Calculated properties

DD-PBE0 on r²SCAN geometries run on an extra Pd atom in hydrogenated amorphous silicon carbonitride (SiCN:H) with 39% H, charge +1, Fermi level at mid-gap, mean over cells' lowest sites (remark: not checked against measurements; the glass is a bond-switching model) finished: solution energy relative to an isolated Pd atom = -0.77 eV
r2SCAN run on interstitial Sb in amorphous Ru50Ti50, initially placed in the largest voids and relaxed, averaged over sites (remark: not checked against measurements; a learned potential made the glass) finished: incorporation energy with respect to bulk Sb = 0.25 eV, solution energy at the saddle point of the lowest-barrier hop, relative to bulk Sb = 1.15 eV
r2SCAN run on tantalum mononitride (space group P-6m2, No. 187), Au-for-N substitution (remark: not checked against measurements; may not be converged with the cell's size) finished: dissolution energy of Au with bulk Au and N2 as reference states = 12.23 eV
PBEsol on r²SCAN geometries run on iridium(IV) oxide (space group #136), molybdenum substituting for iridium (Mo_Ir) (remark: not checked against measurements) finished: Mo impurity formation energy, referenced to bulk Mo and bulk Ir = -3.01 eV
r2SCAN run on interstitial Ti impurity in hydrogenated silicon carbonitride dielectric (amorphous SiCN:H, [H] = 39 at.%), charge +1, Fermi level at the gap centre, ⟨lowest-energy site⟩ averaged over the simulation cells (remark: not checked against measurements; the glass is a bond-switching model) finished: incorporation energy with respect to bulk Ti = 0.56 eV, solution energy relative to an isolated Ti atom = -4.08 eV
RPBE on r²SCAN geometries run on niobium disilicide (space group #180), gallium substituting for silicon (Ga_Si), chemical potentials bounded by the elemental phases or spontaneous vacancy formation, competing compounds not considered (remark: not checked against measurements) finished: Ga impurity formation energy in the Nb-rich limit, referenced to bulk Ga = -0.34 eV, Ga impurity formation energy in the Si-rich limit, referenced to bulk Ga = 0.45 eV
r2SCAN run on Ti2AlN (space group #194), yttrium substituting for aluminum (Y_Al) (remark: not checked against measurements) finished: Y impurity formation energy, referenced to bulk Y and bulk Al = 2.20 eV
PBEsol on r²SCAN geometries run on Ta (space group Im-3m), interstitial Rh (remark: not checked against measurements) finished: heat of solution of Rh from bulk rhodium = 3.08 eV